{"formula": "the second intermediate in the aqueous cleavage of the W-O bond of WO2(OH)-OWO2OH (a cluster model of WO3) by HF2⁻", "case": "6 further explicit waters, etchant at 1 mol/L, a path on which the metal first binds the new group; at this point: with the bond whole and a new group other than water on the metal", "xc": "ωB97M-V/SMD//B3LYP-D4", "W-O Wiberg bond order (bond to the leaving group)": 0.79, "IAO-derived charge of the tungsten center [e]": 2.13, "partial charge on the leaving oxygen from intrinsic atomic orbital analysis [e]": -0.82}